DFT results

## wurtzite Al₀.₆₇Sc₀.₃₃N(0001) capacitor with short-circuited Pt(111) electrodes, 8 cation planes thick, ordered alloy with zigzag chains of the rarer cation, fcc Pt strained to fit the film, abrupt single-domain model, with 1/3 H added for each outermost cation at its top interface, polarized away from the top interface, at the interface that the polarization points away from
r2SCAN+rVV10 results
remark: not checked against measurements
areal density of N-H bonds: 3.6 per nm²
shortest length of N-H bonds: 1.05 Å
mean length of N-H bonds: 1.05 Å